Compound, Space group, System, Method, Remark, Result
Cu2PtPdO4, #10, -1% uniaxial strain along [001], PBEsol, doubtful, energy relative to the unstrained cell 1.099 meV/atom
Hg4Se3Te, R3m, "+2% biaxial strain in the (0001) plane, other dimensions held", PBEsol, -, "energy relative to the unstrained cell 7.888 meV/atom; mean in-plane stress, positive in tension 2.016 GPa"
Pb5HgSe6, C2/m, "+1.5% biaxial strain in the (001) plane, other dimensions held", PET-OMAD-S (machine-learned potential), -, "energy relative to the unstrained cell 4.029 meV/atom; mean in-plane stress, positive in tension 1.509 GPa"
Pd2V, #71, "+2% biaxial strain in the (010) plane, other dimensions held", MEAM (force field), -, "energy relative to the unstrained cell 15.37 meV/atom; mean in-plane stress, positive in tension 8.068 GPa"
TiAu4, I4/m, +1% biaxial strain in the (001) plane, HSE06, -, "energy relative to the unstrained cell 0.857 meV/atom; mean in-plane stress, positive in tension 0.870 GPa"
In6N5As, #157, "-2.4% uniaxial strain along [11-20], other dimensions held", r2SCAN, -, "energy relative to the unstrained cell 6.187 meV/atom; uniaxial stress, positive in tension -4.593 GPa"
TiZrSe2H2Br2, #160, -2.25% biaxial strain in the (0001) plane, r2SCAN+D3(BJ), -, "energy relative to the unstrained cell 12.23 meV/atom; mean in-plane stress, positive in tension -4.994 GPa"
RuMo3Nb4, #47, +2% biaxial strain in the (001) plane, PET-OMat-S (machine-learned potential), -, "energy relative to the unstrained cell 11.99 meV/atom; mean in-plane stress, positive in tension 5.573 GPa"